{"formula": "CoIrW2", "sg": "P4/mmm, no. 123", "xc": "r2SCAN meta-GGA", "density of states within about 0.4 eV of the Fermi energy [states/eV per atom]": 0.524}
{"formula": "tin antimonide (SnSb)", "sg": "Pmma, no. 51", "case": "superlattice, 3/3 stacking", "xc": "HSE06 hybrid DFT", "remark": "doubtful", "density of states within about 0.4 eV of the Fermi energy [states/eV per atom]": 0.398}
{"formula": "Al2Ni4IrRuC", "sg": "P4mm, no. 99", "case": "superlattice, 1/1 stacking", "xc": "DFT (PBEsol)", "density of states within about 0.4 eV of the Fermi energy [states/eV per atom]": 0.663}
{"formula": "MgAlY6C2", "sg": "P4/mmm", "case": "2 + 2 superlattice", "xc": "r2SCAN+D3(BJ)-ATM", "density of states within about 0.4 eV of the Fermi energy [states/eV per atom]": 0.608}
{"formula": "Ni2CoMn", "sg": "P4/mmm, no. 123", "xc": "DFT-LDA", "density of states within about 0.4 eV of the Fermi energy [states/eV per atom]": 1.471, "spin polarization near the Fermi level [%]": 27.55, "max. atomic spin moment m_s [μB]": 2.316}
{"formula": "FeN2", "sg": "Pnnm", "xc": "WC", "density of states within about 0.4 eV of the Fermi energy [states/eV per atom]": 0.939}
{"formula": "Cu2Nb", "sg": "Fd-3m, no. 227", "xc": "r2SCAN meta-GGA", "remark": "doubtful: a missing or small moment may come from starting with too little spin, or none", "density of states within about 0.4 eV of the Fermi energy [states/eV per atom]": 1.328, "max. atomic spin moment m_s [μB]": 0.000}
{"formula": "HfZrAl", "sg": "Amm2", "case": "1 + 1 superlattice", "xc": "r2SCAN+SOC", "density of states within about 0.4 eV of the Fermi energy [states/eV per atom]": 0.795}
{"formula": "RuPtBaGe2", "sg": "I-4m2, no. 119", "xc": "DFT (PBEsol)", "density of states within about 0.4 eV of the Fermi energy [states/eV per atom]": 0.360}
{"formula": "Nb4ZrHfN2", "sg": "P4mm, no. 99", "case": "superlattice, 1/1 stacking", "xc": "r2SCAN+SOC", "density of states within about 0.4 eV of the Fermi energy [states/eV per atom]": 0.774}
{"formula": "Pd4CoNi", "sg": "P4/nmm", "xc": "HSE06 hybrid DFT", "density of states within about 0.4 eV of the Fermi energy [states/eV per atom]": 0.318, "spin polarization near the Fermi level [%]": -36.78, "max. atomic spin moment m_s [μB]": 2.427}
{"formula": "MnPtNi6", "sg": "P4/mmm", "case": "1 + 1 superlattice", "xc": "DFT (PBEsol)", "density of states within about 0.4 eV of the Fermi energy [states/eV per atom]": 1.462, "spin polarization near the Fermi level [%]": -19.53, "max. atomic spin moment m_s [μB]": 3.094, "magnetocrystalline anisotropy energy (MAE, easy axis positive) [meV per atom]": -0.355, "MAE per unit volume (positive for easy-axis anisotropy) [MJ/m³]": -5.062, "orbital magnetic moment μ_L of the most magnetic species [μB]": 0.006}
{"formula": "Pt2B", "sg": "P4/mmm, no. 123", "xc": "HSE06 hybrid DFT", "density of states within about 0.4 eV of the Fermi energy [states/eV per atom]": 0.225}
{"formula": "Ga2Co2Ca", "sg": "Fddd, no. 70", "xc": "r2SCAN+rVV10", "density of states within about 0.4 eV of the Fermi energy [states/eV per atom]": 0.604}
{"formula": "CoFeSc4", "sg": "I422, no. 97", "xc": "rVV10", "density of states within about 0.4 eV of the Fermi energy [states/eV per atom]": 1.180}
{"formula": "Ti3Nb3Si2", "sg": "Pmm2", "case": "1 + 1 superlattice", "xc": "DFT (PBEsol)", "density of states within about 0.4 eV of the Fermi energy [states/eV per atom]": 0.882}